First-principles data

Crystal & Space group & Theory & Second-order elastic constant C$_{44}$ [GPa] & Poisson's ratio (Hill) & Polycrystalline P-wave velocity [km s⁻¹] & Aggregate shear-wave velocity V$_S$ [km s⁻¹] & Debye temperature from elastic constants [K] \\
\hline
Sn$_4$Cu$_2$AuCo & P3m1, trigonal & PET-OMat-S (machine-learned potential) & 39.87 & 0.350 & 3.660 & 1.759 & 218.2 \\